[HSE06] Ni2Cu4Al (space group R3m, No. 160), -2.4% isotropic strain within the (0001) plane: net magnetic moment = 0.17 μB per atom
[r2SCAN] BaCaCo2O8 (space group C2, No. 5): net magnetic moment = 0.17 μB per atom
[PBEsol] RhCo3Ag3Cu (space group P-4m2, No. 115), -2.25% isotropic strain within the (110) plane: net magnetic moment = 0.73 μB per atom
[HSE12] Sn2VS3Te3 (space group P3m1, No. 156): net magnetic moment = 0.26 μB per atom
[HSE06] FePt4Zn (space group P4/mmm, No. 123), -4.5% isotropic strain within the (001) plane: net magnetic moment = 0.64 μB per atom
[LDA] Ta5Fe (space group P4/mmm, No. 123): net magnetic moment = 0.05 μB per atom
[mBEEF] Mn4NiC2As (space group P-6m2, No. 187), +1.6% biaxial strain in (11-20), no Poisson relaxation: net magnetic moment = 1.28 μB per atom
[HSE06] Co2NiPd (space group P4/nmm, No. 129): net magnetic moment = 1.21 μB per atom
[HSE06] PrAgAl3 (space group I4mm, No. 107): net magnetic moment = 0.42 μB per atom
[PBEsol] SmFe2C2 (space group I4/mmm, No. 139): net magnetic moment = 1.06 μB per atom
[r2SCAN] Ca3CrN3 (space group Cmcm, No. 63): net magnetic moment = 0.14 μB per atom
[optB86b-vdW+U+SOC] UNCl (space group P4/nmm, No. 129), +3% [001] uniaxial strain, lateral dimensions fixed: net magnetic moment = 0.50 μB per atom
[LDA] Sc2Ru3Co (space group R-3m), +2% uniaxial strain along [0001], other dimensions held: net magnetic moment = 0.00 μB per atom
[r2SCAN] TaMnCo2 (space group P4/mmm, No. 123), ↑↑↓: net magnetic moment = 0.21 μB per atom
[HSE06] Sr3CoN3 (space group Cmcm, No. 63): net magnetic moment = 0.00 μB per atom
[r2SCAN] Sc3FeO6 (space group Cmc2_1, No. 36), spins antiparallel between neighbouring (001) planes: net magnetic moment = 0.00 μB per atom
[PBEsol] Co21B6Sn2 (space group Fm-3m): net magnetic moment = 0.66 μB per atom [measured: saturation moment per atom = 0.514 μB (tau (Cr23C6 type), per Co atom, extrapolated to 0 K and infinite field)]
[PBEsol+SOC] PrNi5 (space group P6/mmm, No. 191), +0.8% isotropic strain within the (0001) plane (remark: doubtful): net magnetic moment = 0.04 μB per atom
[PBEsol] Fe2NiB (space group I-4, No. 82): net magnetic moment = 0.96 μB per atom
[TASK] Sr2OsBiO6 (space group R-3, No. 148): net magnetic moment = 0.30 μB per atom
[r2SCAN] Cu2NiO2 (space group C2/c, No. 15), all spins aligned parallel: net magnetic moment = 0.40 μB per atom
[r²SCAN+rVV10] ScTiCu (space group P-62m, No. 189): net magnetic moment = 0.36 μB per atom
[HSE06] Mn3FePdNi3 (space group P4mm, No. 99): net magnetic moment = 2.23 μB per atom
[r²SCAN+D3(BJ)] CuAs2O6 (space group P-1, No. 2), -2.4% [010] uniaxial strain, lateral dimensions fixed: net magnetic moment = 0.11 μB per atom